Calculated properties

1. isolated neutral Fe–Ga diatomic system, lowest-lying state found, taken as positive with the positive pole at Ga: scalar-relativistic r2SCAN dipole moment (0.25 Å apart) -0.19 D, dipole moment (0.3 Å apart) 0.03 D, dipole moment (0.35 Å apart) -0.57 D, dipole moment (0.4 Å apart) -1.07 D, dipole moment (0.45 Å apart) -1.32 D, dipole moment (0.5 Å apart) -1.37 D
2. gaseous LuF, name: lutetium monofluoride: ωB97M-V without VV10//ωB97X-D3(BJ) dipole moment 2.26 D